First-principles data

Crystal  Space group  System  Method  Remark  Isotropic ²⁷Al hyperfine coupling a [MHz]  Axial ²⁷Al hyperfine coupling b (A∥ = a + 2b) [MHz]
wurtzite AlN  P63mc  Ca on Al's site next to Li on Al's site, charge -2, spin 1/2, about Cs symmetry, nucleus: Al with 4 N at 1.88 to 1.91 Å, 3.21 Å from the atom with the most spin  PBEsol on HSE06 geometries  the isotropic part lacks core polarization  1.24  0.56